Simulation summary

When a substrate-free Hf0.5Zr0.5O2 film 6 cation layers thick, cut parallel to the (010) plane of the monoclinic P21/c crystal (hafnium planes alternating with zirconium planes, each surface having 1 oxygen atom(s) per 27 Å² cell replaced with 2 fluorine atoms apiece) is calculated with r²SCAN+rVV10 (remark: not checked against measurements), the surface stress f along the 5.11 Å cell axis (f > 0 for tension) is 0.55 N/m, the surface stress f_⊥ (perpendicular to the 5.11 Å cell edge, positive for tension) is 1.74 N/m and the absolute shear surface stress along the 5.11 Å lattice vector is 1.59 N/m.